According to DFT (r2SCAN), the complex formed by an O-on-C substitution and a S-on-C substitution in 4H-SiC (space group P63mc) (4H polytype, charge +2, on the C site with 4 Si at 1.89 Å) (remark: such values missed their lab check) has a C 1s core-electron binding energy shift ΔCEBE referenced to defect-free bulk (initial-state model, mean of 2 atoms at a distance of 2.6 Å from the defect centre) of 0.82 eV, a C 1s core-electron binding energy shift ΔCEBE referenced to defect-free bulk (initial-state model, mean of 2 atoms at a distance of 2.9 Å from the defect centre) of 0.90 eV, a C 1s binding energy shift relative to defect-free bulk in the initial-state approximation (single atom 3.4 Å from the defect centre) of 0.99 eV, a C 1s binding energy shift relative to defect-free bulk in the initial-state approximation (single atom 3.5 Å from the defect centre) of 1.01 eV and a C 1s core-electron binding energy shift ΔCEBE referenced to defect-free bulk (initial-state model, mean of 2 atoms at a distance of 4.0 Å from the defect centre) of 0.70 eV.